First-principles data

Within HSE06, interstitial hydrogen near the SiO2/Si(001) heterointerface (2.7 Å into the amorphous SiO2 from interface 1, bonded to 1 O at charge +1, bonded to 1 Si at charge -1) (remark: one site in one model; its depth differs with its charge; this method missed its lab check; includes rebonding) is found to have a mass-weighted displacement ΔQ between charge states +1 and -1 of 7.4 amu^½ Å.
Within r²SCAN, a H–vacancy defect pair (H_{i}–V_{Hf}) in monoclinic HfO2 (net spin 1 μB at charge 0 and 0 μB at charge -1) is found to have a mass-weighted displacement ΔQ between charge states 0 and -1 of 4.08 amu^½ Å and a max. atomic displacement, 0/-1 of 0.30 angstrom.
interstitial H near the interface of ZrO2/SiO2 on Si(001) (0.3 Å into the amorphous SiO2 from interface 4, the lower (001) face of Si against SiO2, bonded to 1 O at charge +1, bonded to 1 Si at charge -1) was studied in HSE06 (remark: one site in one model; one charge is only metastable; its depth differs with its charge; this method missed its lab check; includes rebonding), where its mass-weighted displacement ΔQ between charge states +1 and 0 equals 6.7 amu^½ Å.
Within HSE06, an Os dopant on a Cd site in CdTe (net spin 0 μB at charge +2 and 1 μB at charge +1) is found to have a mass-weighted displacement ΔQ between charge states +2 and +1 of 5.53 amu^½ Å and a max. atomic displacement, +2/+1 of 0.18 angstrom.
A B dopant on a Mg site in MgO (net spin 0 μB at charge +1 and 1 μB at charge 0) was studied in HISS, where its mass-weighted displacement ΔQ between charge states +1 and 0 equals 1.52 amu^½ Å and its max. atomic displacement, +1/0 equals 0.22 angstrom.
An Y dopant on a Ge site in α-quartz GeO2 (net spin 1 μB at charge 0 and 0 μB at charge -1) was studied in HSE06 (remark: the same atoms are lower as another defect), where its mass-weighted displacement ΔQ between charge states 0 and -1 equals 8.63 amu^½ Å and its max. atomic displacement, 0/-1 equals 0.75 angstrom.
Within r²SCAN, Zn on Al's site next to a vacancy of N in wurtzite AlN (P63mc) (net spin 1 μB at charge -1 and 0 μB at charge -2) (remark: one charge would lose its carrier to a band) is found to have a mass-weighted displacement ΔQ between charge states -1 and -2 of 1.69 amu^½ Å and a max. atomic displacement, -1/-2 of 0.14 angstrom.
Within DD-r2SCAN, an interstitial Mo atom in alpha-Al2O3 (net spin 3 μB at charge +3 and 2 μB at charge +2) (remark: the same atoms are lower as another defect) is found to have a mass-weighted displacement ΔQ between charge states +3 and +2 of 1.58 amu^½ Å and a max. atomic displacement, +3/+2 of 0.12 angstrom.